Computed values

When dissolved Na in W (Pm-3n) is calculated with optB86b-vdW on r2SCAN geometries (remark: the same calculation in r2SCAN missed its lab check on differences between solutes), the activation energy for vacancy-mediated diffusion at equilibrium, referenced to the most stable site is 5.83 eV.